First-principles data

[r2SCAN on r2SCAN+rVV10 geometries] amorphous HfO2 surface at a coverage of 6.7 OH per nm², Hf atom (bonded to 4 O, and to 3 O of the surface) of intact adsorbed Hf(OMe)4, θ = 0.84 nm⁻² (remark: one small patch, and a learned potential made the glass): ground-state partial charge on Hf from Bader analysis = 2.65 e, atoms-in-molecules (AIM) charge on Hf with the core vacancy present and its charge counted = 2.77 e, adsorbate's uptake of Bader electrons in response to core ionisation (overstates the charge transfer) = 0.41